We ran r²SCAN+rVV10 on a loss peak (mostly the O-H stretch of weakly hydrogen-bonded OH bonded to Si; the lower in wavenumber of 2 such) in the infrared difference spectrum (after less before, reacting groups only, field normal to the surface, 20 cm-1 line width) of the step O-HfCl3* + glycol → O-HfCl2(OCH2CH2OH)* + HCl (earlier: HfCl4 binds at O-H and loses Cl as HCl) on OH-terminated α-cristobalite SiO$_{2}$(101) with 4.9 single Si-OH groups per nm² (1.6 nm² per periodic cell) (remark: not checked against measurements; the product may have lower forms) and found that its infrared intensity lost (per cell, as that of one line of the same height) is 14 km/mol.